When monoclinic Sc₄AsPTe₂ (space group P2/m) is calculated with r2SCAN meta-GGA, the formation enthalpy is -1.5 eV/atom.
When triclinic SrYMnS₄ (space group P1̄) is calculated with r2SCAN meta-GGA, the formation enthalpy is -1.8 eV/atom.
When YMg4Zn (space group Pmma) is calculated with r2SCAN meta-GGA, the formation enthalpy is -0.1 eV/atom.
When cubic VCr (space group Pm3̄m) is calculated with r2SCAN meta-GGA, the formation enthalpy is 0.0 eV/atom.
When orthorhombic Sr₃Pd₄Al₄ (space group Immm) is calculated with r2SCAN meta-GGA, the formation enthalpy is -0.7 eV/atom.
When orthorhombic YRhZn (space group Pnma) is calculated with r2SCAN meta-GGA, the formation enthalpy is -0.8 eV/atom.
We ran r2SCAN meta-GGA on trigonal EuMn₂As₂ (space group P3̄m1) and found that its formation enthalpy is -0.9 eV/atom.
We ran r2SCAN+U on cubic Ra₂NiPuO₆ (space group Fm3̄m) and found that its formation enthalpy is -2.7 eV/atom.